C<sub>9</sub>H<sub>13</sub>F<sub>6</sub>N<sub>2</sub>O<sub>2</sub>PRu [P1] by r²SCAN+rVV10 => E_above_hull 150 meV atom⁻¹, crystal binding energy relative to isolated atoms 4.67 eV atom⁻¹, crystal density 2.24 g/cm3
Ga<sub>2</sub>Se<sub>2</sub>S [I4<sub>1</sub>md] by r²SCAN+rVV10 shifted to the HSE06 gap => n(0) 2.34, electronic contribution to the dielectric constant 5.46, optical constant n at 589 nm 2.47, long-wavelength refractive-index anisotropy 0.002, refractive-index anisotropy at 589 nm 0.020, ν<sub>d</sub> 13